DFT results

Ba2La2O5 [Pnma]; HSE; volume: 20.7 Å³ per atom
PtSeS [P3m1], (10-13) surface; r2SCAN+D4 (remark: may be polar); surface energy: 0.73 J/m²